Rh [Fm-3m], free-standing 0.76 nm thick (100) film, 4 atomic layers, with 6.9 O atoms/nm² adsorbed in an ordered layer on the top face | r2SCAN | adsorption height of O relative to the highest film atom: 0.98 angstrom | shortest O(ads)–Rh interatomic distance: 2.14 angstrom
gaseous GaF3(NCMe), name: (acetonitrile)trifluorogallium | binary-encounter-Bethe (BEB) theory on Hartree-Fock orbitals with an ωB97M-V threshold (remark: not checked against measurements; its ionization threshold is unsure) | total electron impact ionisation cross-section at 15 eV: 0.226 Å² | total electron impact ionisation cross-section at 20 eV: 1.69 Å² | total electron impact ionisation cross-section at 30 eV: 5.07 Å² | total electron impact ionisation cross-section at 50 eV: 8.73 Å² | total electron impact ionisation cross-section at 70 eV: 10.2 Å² | total electron impact ionisation cross-section at 100 eV: 10.8 Å²
alpha-quartz SiO2, interstitial boron atom (B_i), charge-state-specific ground-state geometry | r2SCAN (remark: a doubtful state; not checked against measurements) | ε(+/3+) − E_v: 1.75 eV | pressure coefficient of ε(+3/+1) − E_V: 81 meV/GPa | linear pressure coefficient of E_CBM − ε(+3/+1): 12 meV/GPa
amorphous Al2O3 with 7.2 OH per nm², band of the O-H stretch of OH bonded to two Al (the 3rd highest in wavenumber of 3 such; one mode per cell), 1.1 nm² cell | PBEsol (remark: not checked against measurements; one small patch, and a learned potential made the glass; rough, from few k-points) | in-plane IR intensity per cell (x + y): 130 km/mol
amorphous In-Ga oxide (In:Ga = 1:1), O atom (bonded to 1 In and 2 Ga; 3.72 Å from the defect) at interstitial H (charge -1; as a hydroxyl; nearest metals Ga at 2.5 Å, In at 2.6 Å, Ga at 2.8 Å, In at 3.2 Å and In at 3.3 Å) | HSE06 on r²SCAN geometries (remark: such values missed their lab check; a learned potential made the glass; metals trap two of the electrons, and in HSE06 such forms are almost never as stable as charge +1) | electric quadrupole coupling constant C_Q of the O-17 nucleus: 6.09 MHz
otherwise clean Si(001)-2×1, calculated in a cell of four dimers, reaction Cl* + H* → HCl(g) (recombinative desorption) at the two atoms of one dimer (Si-Cl and Si-H), surface supercell of 1.18 nm² | HSE06-D3(BJ)//r²SCAN+rVV10 (remark: not checked against measurements) | ΔE_rxn (separated products): 2.85 eV
antipolar o-HfO2 (Pbca), epitaxially strained to the (011) plane of the polar phase at +1% biaxial strain, in its own lowest-energy orientation | HSE06 on r²SCAN+rVV10 geometries (remark: not checked against measurements) | calculated band gap: 6.00 eV
a-InGaZnO (In:Ga:Zn = 1:3:2), O atom (bonded to 2 Ga and 1 Zn; 3.62 Å from the defect) at an O vacancy holding two H (charge +2; as one H on metal and a hydroxyl; the missing O was bonded to 2 In and 1 Ga; nearest metals Ga at 1.9 Å, In at 2.1 Å, In at 2.2 Å, Ga at 3.2 Å and Ga at 3.2 Å) | HSE06 on r²SCAN geometries (remark: such values missed their lab check; a learned potential made the glass) | electric quadrupole coupling constant C_Q of the O-17 nucleus: 5.55 MHz
amorphous-phase In2O3, O atom (bonded to 4 In; 3.27 Å from the defect) at an O vacancy (charge +2; the missing O was bonded to 3 In; nearest metals In at 2.1 Å, In at 2.5 Å, In at 3.3 Å, In at 3.4 Å and In at 3.5 Å) | LAK on r²SCAN geometries (remark: such values missed their lab check; a learned potential made the glass; includes a lasting rearrangement of the glass; the sign means little, as η is near 1) | electric quadrupole coupling constant C_Q of the O-17 nucleus: -2.49 MHz
unimolecular decomposition IrO2I⁻ → I + IrO2⁻ in vacuum | ωB97M-V//ωB97X-D3(BJ) (remark: not checked against measurements) | dissociation energy at 0 K: 1.53 eV
reaction RuCp2* → Ru(cyclo[CCHCHCHCH])(Cp)* + H* on Ru(0001) precovered with 7.5 NH per nm², A = 1.59 nm² | harmonic transition-state theory on RPBE//rev-vdW-DF2 (remark: any barrier to entering the layer is left out; may be too fast, as any rise to the separated fragments isn't counted) | log₁₀ of the reaction probability per gas-surface collision at 300 °C, without blocking by the layer: -16.1
antiparallel bilayer of ZrS2 on GaSe sliding from AbbA BaC to AbbA CbA stacking, anion positions in capital letters, lowest plane first, strained to remove the lattice mismatch | rev-vdW-DF2 (remark: not checked against measurements; sensitive to the choice of valence shells) | interlayer binding energy (in AbbA CbA stacking): 17.69 meV/Å² | sliding barrier (out of AbbA CbA stacking): 22.86 meV per unit cell | sliding barrier per area (out of AbbA CbA stacking): 1.908 meV/Å² | sliding barrier (out of AbbA BaC stacking): 6.53 meV per unit cell | peak interlayer shear stress (out of AbbA CbA stacking): 387 MPa
aluminum vacancy at the calcium-terminated (311) face of Al2Ca in the C15 structure, non-reconstructed surface, lowest-γ termination | PBEsol + transition-state theory with r²SCAN vibrations (remark: the same calculation in r2SCAN missed its lab check on pure metals' adatoms; a lower path may exist; this ideal face wouldn't be stable in equilibrium) | log10 of the single-defect diffusivity transverse to [0-11] in cm² s⁻¹ at 300 °C: -15.0 | log10 [δ_sD_s (cm³/s)] across [0-11], 100 °C, stoichiometric compound: -33.6 | log10 [δ_sD_s (cm³/s)] across [0-11], 300 °C, stoichiometric compound: -24.8 | log10 [δ_sD_s (cm³/s)] across [0-11], 400 °C, stoichiometric compound: -22.4
zincblende InP, niobium substitutional on indium (Nb_In), defect charge +2, carrier-phonon scattering not included | HSE06 (partly with r²SCAN force constants) + T-matrix and Boltzmann transport (remark: the same calculation in r2SCAN missed its lab check on dopants that give free carriers; the defect's scattering is probably a little low; from a small supercell, whose images affect the defect strongly) | critical defect density n_c for a 10% loss of lattice thermal conductivity (LTC) at 300 K: 3.2e+18 cm^-3 | critical defect density n_c for a 50% loss of lattice thermal conductivity (LTC) at 300 K: 4.2e+19 cm^-3
aqueous equilibrium [Ti(H2O)7]⁴⁺ ⇌ [Ti(OH)(H2O)5]³⁺ + H2O + H⁺ | LC-ωPBE-D3(BJ)/SMD//B3LYP-D4 with no outer waters and a literature proton hydration energy (remark: the same calculation in ωB97M-V/SMD missed its lab check; the method's mean absolute error on like measurements is 4.1 log units) | acid dissociation constant (pKa) at 25 °C: -24.7
Cu self-diffusion along the coincidence interface of Cu(111) with Al-terminated α-Al2O3(0001), 13:4 lattice match, 13.9° rotation, strains of -4.2% and -4.2% in Al2O3 | r2SCAN (remark: this method missed its lab check; an idealized interface; metastable, as the host can rebuild around the defect; the cell's two interfaces act on each other across the thin layer) | Cu self-interstitial migration energy along [-101]: 0.57 eV | Cu self-interstitial migration energy along [1-21]: 0.57 eV
a-In-Ga-O (cation ratio In:Ga = 1:2), O atom (bonded to 1 In and 2 Ga; 2.72 Å from the defect) at an O vacancy holding two H (charge +2; as one H on metal and a hydroxyl; the missing O was bonded to 4 Ga; nearest metals Ga at 1.8 Å, Ga at 2.0 Å, Ga at 2.2 Å, Ga at 2.2 Å and Ga at 3.3 Å) | HSE06 on r²SCAN geometries (remark: such values missed their lab check; a learned potential made the glass) | electric quadrupole coupling constant C_Q of the O-17 nucleus: 5.07 MHz
GaSb [F-43m], Mn_Ga at the (111) CTB, ortho-twin, in the -1 charge state | PBEsol on r²SCAN geometries (remark: not checked against measurements) | dopant segregation energy at the site closest to the fault plane, taken from the side of the polar fault with the lower dopant energy, negative values meaning segregation is favored: -0.007 eV
Ti [P63/mmc], interstitial O, most stable site, O next to 6 Ti | r2SCAN | q_Bader(O): -1.48 e | O Bader volume: 9.5 Å3
wurtzite Al0.67Sc0.33N with Ge on 18.8% of the cation sites and compensating vacancies on 6.25% of the cation sites, stress-free, one quasi-random Al20Sc16Ge9N48 cell | PBEsol | static dielectric tensor component ε_11 = ε_22 at constant strain (3 ∥ c): 10.82 | c-axis static dielectric constant, strain-clamped: 16.92
gaseous Al(C2H5)2Cp | PBE0-D3(BJ) | molecular dipole moment: 0.74 D | HOMO energy: -6.02 eV | calculated H-L gap: 5.67 eV | zero-point energy, E_ZPE: 560.2 kJ mol⁻¹ | entropy S°(T) at T = 298 K: 462 J/(mol K)
gaseous GeH(NH2), name: amidohydridogermanium | CCSD(T)//ωB97X-D3(BJ) (remark: not checked against measurements) | vertical ionisation energy (VIE): 9.14 eV | adiabatic ionization potential: 8.76 eV | adiabatic electron affinity: 0.14 eV | first VDE of the corresponding monoanion: 0.39 eV
an isolated pair of neutral Kr and I atoms, lowest electronic state found | scalar-relativistic r²SCAN | ΔE from the lowest to the next-lowest electronic configuration found at R = 0.35 Å: 0.15 eV | ΔE from the lowest to the next-lowest electronic configuration found at R = 0.4 Å: 0.71 eV | ΔE from the lowest to the next-lowest electronic configuration found at R = 0.5 Å: 0.16 eV | ΔE from the lowest to the next-lowest electronic configuration found at R = 0.6 Å: 0.32 eV | ΔE from the lowest to the next-lowest electronic configuration found at R = 0.7 Å: 0.63 eV | ΔE from the lowest to the next-lowest electronic configuration found at R = 1.1 Å: 0.60 eV
gas-phase ligand exchange NbH3Cp2 + Al(CH3)3 → NbH2(CH3)Cp2 + AlH(CH3)2 | PW6B95-D3(BJ)//ωB97X-D3(BJ) (remark: not checked against measurements) | ΔH_rxn at 298 K: 71.8 kJ mol⁻¹